Q: What does GGA-PBEsol give for Cd₂ZnS₂Se in Imm2, #44 (uniaxially strained by +1% along [100])?
A: The theoretical energy band gap is 1.04 eV.

In experiments on SrO (Fm-3m), the band gap is 6.0 eV (NaCl type, approximate).
Q: What does GGA-PBEsol give for rock-salt strontium oxide?
A: The theoretical energy band gap is 3.15 eV.